Simulation summary

orthorhombic Ga2AlAs2Sb (Imm2, No. 44), -0.75% [100] uniaxial strain by PET-OMAD-S (machine-learned potential) (remark: without LO-TO splitting) -> highest Γ-point phonon frequency 351 cm⁻¹